compound	space group	case	functional	remark	result
AlN (aluminum nitride)	P6<sub>3</sub>mc	ordered alloy with C substituting for 1 of 8 Al atoms, wurtzite phase, neutral Al<sub>7</sub>CN<sub>8</sub> cell with P3m1 symmetry, sheared on the (10-10) plane in the [-12-10] direction, all other stresses relaxed to zero	r²SCAN	run without spin, though a magnetic state lies lower at the highest stress	strain along the plane normal under 19.2% shear 2.3 %; strain along the plane normal under 21% shear 2.6 %; strain along the plane normal under 22.8% shear 2.8 %; strain along the plane normal under 24.5% shear 2.8 %
cubic W (tungsten)	Im-3m	under (110)[1-10] shear, all other stress components relaxed	r²SCAN	-	strain along the plane normal under 1.4% shear 0.0 %; strain along the plane normal under 3.5% shear 0.1 %; strain along the plane normal under 7% shear 0.3 %; strain along the plane normal under 10.5% shear 0.8 %; strain along the plane normal under 14% shear 1.6 %; strain along the plane normal under 15.8% shear 2.2 %